Simulation summary

Compound  System  Method  TS bond length of the new H-Ge bond [angstrom]  TS bond length of the new Ge-O bond [angstrom]  TS bond length of the scissile O-H bond [angstrom]  Ge-Ge distance at the transition state (a bond that the reaction breaks) [Å]
α-cristobalite SiO2(101) surface with 4.9 single silanol groups/nm²  reaction O-H* + Ge2H6 → O-GeH3* + GeH4 (first ligand exchange; GeH3 = germyl), lateral cell size 1.63 nm²  r2SCAN+rVV10  2.24  2.06  1.01  2.94